Computed values

Within r2SCAN, the polar Pca2₁ phase of ZrO2 with 12.5 cat.% Lu and 12.5 cat.% Nb (fully relaxed Zr24Lu4Nb4O64 supercell, one special quasi-random structure) (remark: not checked against measurements) is found to have a unit-cell parameter a of 5.290 Å, a unit-cell parameter b of 5.070 Å and a lattice parameter c of 5.101 Å.

Within HSE06 on r2SCAN geometries, an O atom (neighbours Ga at 1.84 Å (which has 3 O), Ga at 2.04 Å (4 O), Zn at 2.11 Å (5 O), In at 2.34 Å (5 O); 2.87 Å from the defect) at an O vacancy (charge +1; the missing O was bonded to 2 Ga and 1 Zn; nearest metals Ga at 1.8 Å, Ga at 1.8 Å, Zn at 2.1 Å, Ga at 2.9 Å and Zn at 3.5 Å) in amorphous oxide with a metal composition of In:Ga:Zn = 1:3:2 (remark: a learned potential made the glass; this form is never the stable one in HSE06) is found to have a site-projected s spin magnetisation (PAW sphere) of 0.004 electrons and a p spin population ρp inside the atom's PAW sphere of 0.057 electrons.

Within r2SCAN+rVV10, ZrO2, polar orthorhombic phase (Pca21) (stress-free, uniform polarization reversal through the tetragonal structure) (remark: not checked against measurements) is found to have a switching barrier Eb of 42.2 meV per formula unit.

Within optB88-vdW//rev-vdW-DF2, SiHCl3 on Si-terminated tetragonal MoSi2(112) with 12.1 preadsorbed O atoms per nm² (1.24 nm² of surface per periodic cell) (remark: the same calculation in rev-vdW-DF2 missed its lab check on clean surfaces; the surface itself rearranges; the layer has a lower arrangement that the search missed; may include a further rebuilding of the surface; it binds differently on the clean surface) is found to have a ΔΔE_ads vs. clean surface (positive = weaker binding) of -0.16 eV.

Within optB88-vdW//rev-vdW-DF2, SiClF3 on Si-terminated NbSi2(10-12) (remark: the same calculation in rev-vdW-DF2 missed its lab check on binding energies) is found to have a Gibbs free energy change on adsorption (harmonic) at 200 °C and 10 Pa of 0.80 eV, a Gibbs free energy change on adsorption (harmonic) at 300 °C and 10 Pa of 1.02 eV and a Gibbs free energy change on adsorption (harmonic) at 400 °C and 10 Pa of 1.25 eV.

hydrolytic Si–O bond cleavage in the aluminum silicate cluster Si(OH)3-OAl(OH)2(H2O) with aqueous H3O⁺ as the acid (3 additional explicit water molecules, 1 M etchant, associative mechanism) was studied in r2SCAN-D4/SMD//B3LYP-D4 (remark: this method missed its lab check; in ωB97M-V/SMD it lies below a neighboring minimum, so is no barrier from that side; includes the metal's uptake of water; the metal may hold too few waters; forms with a further bridge, which can be much lower, were left out), where its Gibbs free energy of the first transition state (Si-O bond formation and 2 H transfers) relative to the separated reactants at 25 °C equals 37.4 kJ mol⁻¹.

Within HSE06+rVV10 on r2SCAN+rVV10 geometries, one Ag atom on a free-standing 1H-MoS2 sheet missing one complete MoS_6 trigonal prism (remark: the same calculation in r2SCAN+rVV10 missed its lab check; the empty opening is metastable) is found to have a maximum binding energy over all sites, relative to the free atom (positive = bound) of 4.43 eV and a relative energy of the deepest site (zero: adatom on pristine sheet) of -3.71 eV.

A Mg–C defect pair (Mg_Al–C_Al) in α-Al2O3 (charge 0, C1 symmetry, atom: the defect's C, with 3 O as neighbours) was studied in r2SCAN, where its single-atom spring constant k_max along the stiffest direction with all other atoms clamped equals 73.5 eV/Å², its on-site force constant along the intermediate principal axis (all other atoms fixed) equals 62.9 eV/Å² and its self-force constant along the softest principal axis with the rest of the lattice frozen equals 22.9 eV/Å².